LAK on r2SCAN geometries predicts that an O atom (bonded to 1 In, 1 Ga and 1 Zn; 3.99 Å from the defect) at an O vacancy (charge 0; the missing O was bonded to 1 In, 1 Ga and 1 Zn; nearest metals Ga at 1.5 Å, Zn at 1.7 Å, In at 2.3 Å, Zn at 3.0 Å and Zn at 3.2 Å) in low-density amorphous structure of InGaZnO4 at 5.24 grams per cubic centimetre (remark: such values missed their lab check; a learned potential made the glass; the structure isn't a minimum in HSE06) has a C_Q(¹⁷O) of 3.41 MHz.
rev-vdW-DF2 predicts that the transition state for H penetration into the Ir(111) surface (1.7 H atoms per nm², between the lowest-energy surface and subsurface (depth ≤ 2.15 Å) sites) has a maximum relaxation distance of any host atom of 0.38 Å and an energy penalty for host lattice deformation of 0.66 eV.
r2SCAN on r2SCAN+rVV10 geometries gives an O atom (in CO; bonded to C) of reacted Cr(CO)6 (split into C5CrO5 (on Al and Ru) and CO (on Al and Ru)) on clean (110) surface of RuAl (surface coverage 1.00 nm⁻²) (remark: other products may be lower) an initial-state Bader charge of O (no core hole) of -1.11 e, a final-state Bader charge of O, including the core-hole charge of -0.73 e and a ΔN_Bader of the adsorbate (core-hole state minus ground state, overestimates charge transfer) of 0.97.
DFT (r2SCAN) gives the hydrogen interstitial complexed with a substitutional platinum impurity in diamond cubic silicon (total spin moment of 0 μB in the +1 charge state and 1 μB in the 0 charge state) (remark: such barriers missed their lab check, and real ones can be far lower) a Marcus barrier for electron capture in charge state +1 of 0.62 eV.
harmonic transition-state theory on r2SCAN+rVV10//rev-vdW-DF2 gives acac* + N$_2$H$_4$* → Hacac* + NH$_2$NH* on Cu(111) (Hacac: acetylacetone (enol), acac: acetylacetonate) (remark: the same calculation in rev-vdW-DF2 missed its lab check on barriers) a log10(k_rev/s⁻¹) at 300 °C, per site at unit coverages of 8.8.
DFT (r2SCAN) gives the fcc Rh Σ3(112)[1-10] symmetric tilt GB with S solute (at interstitial sites, 2.83 atoms nm⁻² of solute) a minimum S-Rh distance of 2.19 Å, a Bader charge qB of the S impurity of -0.35 e and a change in grain boundary normal expansion with respect to the clean boundary of 0.32 Å.
transition-state theory on r2SCAN+rVV10 predicts that MoO2Cl2 adsorbed on a full inhibitor layer of benzenethiol (bound by PhSH + NH2* → C6H5S* + NH3; 3.4 per nm²) on amorphous Si3N4 film surface with NH2 and NH site densities of 4.3 and 4.3 nm⁻², respectively (simulation cell cross-section 1.16 nm²) (remark: not checked against measurements; one patch of a glass that a learned potential made; the slab has a lower form; with estimated vibrations) has an Arrhenius parameter Ea of molecular desorption at 400 °C of 0.61 eV, a log₁₀ of the Arrhenius prefactor for desorption of the intact molecule, in s⁻¹, at 400 °C of 17.6, a decadic logarithm of the molecular desorption rate constant in s⁻¹ at 250 °C of 11.7 and a decadic logarithm of the molecular desorption rate constant in s⁻¹ at 400 °C of 13.0.
ωB97M-V//PBE0-D3(BJ) predicts that the gas-phase reaction Ge(OtBu)4 + H2S → Ge(OtBu)3(SH) + tBuOH (remark: not checked against measurements) has an enthalpy change of the reaction at 298 K of 8.9 kJ mol⁻¹, a G(products) − G(reactants) at 298 K and 1 bar of -7 kJ mol⁻¹, a G(products) − G(reactants) at 500 K and 1 bar of -20 kJ mol⁻¹ and a G(products) − G(reactants) at 700 K and 1 bar of -33 kJ mol⁻¹.